First-principles data

* InGaZnO4 in the amorphous state, O atom (bonded to 1 In and 2 Zn at 1.87 to 2.06 Å), defect-free, quenched sample 8: DFT-r2SCAN (remark: such values missed their lab check; a learned potential made the glass) ¹⁷O quadrupolar coupling constant C_Q 5.09 MHz, EFG tensor asymmetry 0.69
* amorphous oxide of Ga and Zn in the atomic ratio 2:1, O atom (bonded to 2 Ga and 1 Zn; 3.89 Å from the defect) at an O vacancy (charge +2; the missing O was bonded to 3 Ga; nearest metals Ga at 2.2 Å, Ga at 2.2 Å, Ga at 2.8 Å, Ga at 3.3 Å and Zn at 3.4 Å): DFT-r2SCAN (remark: such values missed their lab check; a learned potential made the glass; includes a lasting rearrangement of the glass) ¹⁷O quadrupolar coupling constant C_Q 5.94 MHz, EFG tensor asymmetry 0.28
* amorphous Ga2O3, O atom (bonded to 3 Ga; 1.43 Å from the defect) at an O vacancy (charge +2; the missing O was bonded to 3 Ga; nearest metals Ga at 1.9 Å, Ga at 2.1 Å, Ga at 2.3 Å, Ga at 3.0 Å and Ga at 3.1 Å): DFT-r2SCAN (remark: such values missed their lab check; a learned potential made the glass; includes a lasting rearrangement of the glass) ¹⁷O quadrupolar coupling constant C_Q 6.31 MHz, EFG tensor asymmetry 0.48
* amorphous In-Ga-Zn oxide (In:Ga:Zn = 1:4:1), O atom (bonded to 2 Ga and 1 Zn; 2.51 Å from the defect) at interstitial H (charge -1; as a hydroxyl; nearest metals Ga at 2.4 Å, In at 2.4 Å, Ga at 2.6 Å, Ga at 2.7 Å and Ga at 3.3 Å): HSE06 on r2SCAN geometries (remark: such values missed their lab check; a learned potential made the glass; metals trap two of the electrons, and in HSE06 such forms are almost never as stable as charge +1; includes a lasting rearrangement of the glass) ¹⁷O quadrupolar coupling constant C_Q 5.22 MHz
* amorphous In-Ga-Zn oxide (In:Ga:Zn = 1:1:2), O atom (bonded to 1 In and 3 Zn; 3.83 Å from the defect) at an O vacancy (charge +2; the missing O was bonded to 1 In and 3 Zn; nearest metals Zn at 2.0 Å, Zn at 2.0 Å, Zn at 2.3 Å, In at 2.4 Å and In at 3.3 Å): LAK on r2SCAN geometries (remark: such values missed their lab check; a learned potential made the glass; includes a lasting rearrangement of the glass) ¹⁷O quadrupolar coupling constant C_Q 2.04 MHz
* a-InGaZnO (In:Ga:Zn = 4:1:1), O atom (bonded to 3 In and 1 Ga; 2.84 Å from the defect) at interstitial H (charge -1; as H on metal; nearest metals In at 1.7 Å, In at 2.1 Å, In at 3.1 Å, Ga at 3.2 Å and Ga at 3.4 Å): LAK on r2SCAN geometries (remark: such values missed their lab check; a learned potential made the glass; usually not the lowest form at this charge) ¹⁷O quadrupolar coupling constant C_Q -2.26 MHz
* a-InGaZnO (In:Ga:Zn = 1:3:2), O atom (bonded to 1 In, 2 Ga and 1 Zn; to 1 In, 1 Ga and 2 Zn without the defect; 3.84 Å from the defect) at interstitial H (charge -1; as H on metal; nearest metals Ga at 1.6 Å, Ga at 2.4 Å, Zn at 2.4 Å, Ga at 2.8 Å and Zn at 2.9 Å): HSE06 on r2SCAN geometries (remark: such values missed their lab check; a learned potential made the glass; usually not the lowest form at this charge; includes a lasting rearrangement of the glass) ¹⁷O quadrupolar coupling constant C_Q -1.84 MHz
* amorphous In-Ga oxide (In:Ga = 1:2), O atom (bonded to 3 Ga at 1.86 to 1.96 Å), defect-free, quenched sample 1: LAK on r2SCAN geometries (remark: such values missed their lab check; a learned potential made the glass) ¹⁷O quadrupolar coupling constant C_Q 4.61 MHz
* a-InGaZnO (In:Ga:Zn = 4:2:3), O atom (bonded to 1 In and 2 Ga; to 2 In and 1 Ga without the defect; 3.79 Å from the defect) at an O vacancy holding one H (charge +1; as H on metal; the missing O was bonded to 1 In, 1 Ga and 2 Zn; nearest metals Zn at 1.9 Å, Zn at 2.0 Å, Ga at 2.9 Å, Ga at 3.0 Å and In at 3.7 Å): HSE06 on r2SCAN geometries (remark: such values missed their lab check; a learned potential made the glass; includes a lasting rearrangement of the glass) ¹⁷O quadrupolar coupling constant C_Q 4.38 MHz
* amorphous In-Ga-Zn oxide (In:Ga:Zn = 5:1:3), O atom (bonded to 2 In, 1 Ga and 1 Zn at 1.98 to 2.18 Å), defect-free, quenched sample 3: DFT-r2SCAN (remark: such values missed their lab check; a learned potential made the glass) ¹⁷O quadrupolar coupling constant C_Q 1.69 MHz, EFG tensor asymmetry 0.68
* amorphous oxide of In and Zn in the atomic ratio 1:2, O atom (bonded to 2 In and 2 Zn; to 2 In and 1 Zn without the defect; 3.24 Å from the defect) at interstitial H (charge -1; as a hydroxyl; nearest metals In at 2.6 Å, Zn at 2.7 Å, In at 2.8 Å, Zn at 2.8 Å and Zn at 2.9 Å): LAK on r2SCAN geometries (remark: such values missed their lab check; a learned potential made the glass; metals trap two of the electrons, and in HSE06 such forms are almost never as stable as charge +1; includes a lasting rearrangement of the glass) ¹⁷O quadrupolar coupling constant C_Q 4.02 MHz
* a-InGaZnO (In:Ga:Zn = 1:3:6), O atom (bonded to 4 Zn; 2.93 Å from the defect) at an O vacancy holding one H (charge -1; as H on metal; the missing O was bonded to 1 Ga and 2 Zn; nearest metals Ga at 1.5 Å, Zn at 1.7 Å, Zn at 1.8 Å, Zn at 2.7 Å and Ga at 3.3 Å): HSE06 on r2SCAN geometries (remark: such values missed their lab check; a learned potential made the glass; metals trap two of the electrons, and in HSE06 such forms are almost never as stable as charge +1) ¹⁷O quadrupolar coupling constant C_Q 2.46 MHz
* a-InGaZnO (In:Ga:Zn = 2:1:3), O atom (bonded to 2 In and 2 Zn at 1.91 to 2.27 Å), defect-free, quenched sample 1: r2SCAN with semicore states (remark: such values missed their lab check; a learned potential made the glass) ¹⁷O quadrupolar coupling constant C_Q -2.48 MHz
* amorphous In-Ga-Zn oxide (In:Ga:Zn = 2:1:2), O atom (bonded to 2 In, 1 Ga and 1 Zn; 3.27 Å from the defect) at an O vacancy (charge +2; the missing O was bonded to 3 In and 1 Zn; nearest metals In at 2.1 Å, Zn at 2.1 Å, In at 2.3 Å, In at 2.7 Å and In at 3.3 Å): DFT-r2SCAN (remark: such values missed their lab check; a learned potential made the glass; the sign means little, as η is near 1) ¹⁷O quadrupolar coupling constant C_Q -1.38 MHz, EFG tensor asymmetry 0.97
* amorphous oxide of In and Ga in the atomic ratio 2:1, O atom (bonded to 3 In and 1 Ga; 3.40 Å from the defect) at interstitial H (charge -1; as H on metal; nearest metals Ga at 1.8 Å, In at 1.8 Å, In at 2.9 Å, Ga at 3.0 Å and Ga at 3.3 Å): LAK on r2SCAN geometries (remark: such values missed their lab check; a learned potential made the glass; usually not the lowest form at this charge) ¹⁷O quadrupolar coupling constant C_Q 2.91 MHz
* a-InGaZnO (In:Ga:Zn = 3:1:2), O atom (bonded to 3 In and 1 Zn; 2.43 Å from the defect) at interstitial H (charge -1; as H on metal; nearest metals In at 1.8 Å, In at 2.0 Å, In at 2.8 Å, In at 3.0 Å and In at 3.4 Å): HSE06 on r2SCAN geometries (remark: such values missed their lab check; a learned potential made the glass; usually not the lowest form at this charge; includes a lasting rearrangement of the glass) ¹⁷O quadrupolar coupling constant C_Q -1.32 MHz
* amorphous oxide of In and Zn in the atomic ratio 5:1, O atom (bonded to 3 In; 2.97 Å from the defect) at interstitial H (charge -1; as H on metal; nearest metals In at 1.9 Å, In at 2.0 Å, In at 2.7 Å, In at 2.9 Å and In at 3.4 Å): HSE06 on r2SCAN geometries (remark: such values missed their lab check; a learned potential made the glass; usually not the lowest form at this charge; includes a lasting rearrangement of the glass) ¹⁷O quadrupolar coupling constant C_Q 4.84 MHz
* a-InGaZnO (In:Ga:Zn = 3:1:1), O atom (bonded to 3 In; to 4 In without the defect; 3.31 Å from the defect) at an O vacancy (charge +2; the missing O was bonded to 3 In and 1 Ga; nearest metals Ga at 2.1 Å, In at 2.5 Å, In at 2.5 Å, In at 2.7 Å and In at 3.3 Å): DFT-r2SCAN (remark: such values missed their lab check; a learned potential made the glass) ¹⁷O quadrupolar coupling constant C_Q 4.26 MHz, EFG tensor asymmetry 0.86
* a-InGaZnO (In:Ga:Zn = 5:1:6), O atom (bonded to 3 In at 2.08 to 2.14 Å), defect-free, quenched sample 3: LAK on r2SCAN geometries (remark: such values missed their lab check; a learned potential made the glass) ¹⁷O quadrupolar coupling constant C_Q 3.17 MHz
* a-InGaZnO (In:Ga:Zn = 2:1:1), O atom (bonded to 2 In, 1 Ga and 1 Zn at 1.90 to 2.25 Å), defect-free, quenched sample 6: r2SCAN with semicore states (remark: such values missed their lab check; a learned potential made the glass) ¹⁷O quadrupolar coupling constant C_Q -2.68 MHz
* amorphous In-Ga-Zn oxide (In:Ga:Zn = 10:1:1), O atom (bonded to 3 In and 1 Zn at 2.12 to 2.28 Å), defect-free, quenched sample 3: HSE06 on r2SCAN geometries (remark: such values missed their lab check; a learned potential made the glass) ¹⁷O quadrupolar coupling constant C_Q -2.13 MHz
* amorphous oxide of In and Ga in the atomic ratio 1:1, O atom (bonded to 1 In and 2 Ga at 1.82 to 2.06 Å), defect-free, quenched sample 4: LAK on r2SCAN geometries (remark: such values missed their lab check; a learned potential made the glass) ¹⁷O quadrupolar coupling constant C_Q 5.74 MHz